DFT results

tetragonal Ge2HfO4 (space group P42/mbc) by r2SCAN -> static dielectric constant ε0 17